diamond cubic Si (Fd-3m), In on Si's site next to interstitial O, charge +1, atom: O with 2 Si at 1.64 to 1.68 Å, part of the defect; HSE06 ΔSCF on r2SCAN geometries (remark: such values missed their lab check; one k-point can split like atoms by about 0.3 eV); O 1s XPS chemical shift vs. interstitial O (q = 0) 0.91 eV
pristine (111) face of Cu2O, ordered monolayer of the phosphonic acid C4H11O3P (R-PO(OH)2 → RPO3H* + H*, R = butyl, H* on a surface anion), 3.23 molecules/nm², 1 per cell; BEEF-vdW on rev-vdW-DF2 geometries (remark: this kind of calculation missed its lab check; such changes were mostly too negative; a non-stoichiometric surface may be more stable; includes a rearrangement of the surface); surface-dipole contribution to the work function change on coating (vacuum-level step, no band bending) -0.77 eV
NiSi(010) slab with one W atom substituted at the Si site 1.6 Å below its Ni/Si-terminated surface, b < a < c setting; RPBE on rescaled rev-vdW-DF2 geometries (remark: the same calculation in rev-vdW-DF2 missed its lab check on pure metals; a host atom moved far off its site; metastable, as a structure with a displaced host atom lies lower); ΔE_sub (W from W(s), Si to Si(s)) 1.90 eV; energy of segregation from the corresponding site 5.0 Å deep to this site (negative if favorable) -1.22 eV
W (110), bare, bis(ethylbenzene)molybdenum adsorbed on a full inhibitor layer of butanethiol (bound by BuSH → C4H9* + S* + ½ H2; 2.7 per nm²), surface cell area 1.48 nm²; transition-state theory on r2SCAN+rVV10 (remark: not checked against measurements; a structure isn't fully relaxed; with estimated vibrations); Arrhenius activation energy of molecular desorption at 250 °C 0.84 eV; log10 of the prefactor of molecular desorption in s⁻¹ at 250 °C 18.4; 150 °C rate constant for desorption as the intact molecule, as log10(k/s⁻¹) 8.4; 250 °C rate constant for desorption as the intact molecule, as log10(k/s⁻¹) 10.3; 350 °C rate constant for desorption as the intact molecule, as log10(k/s⁻¹) 11.6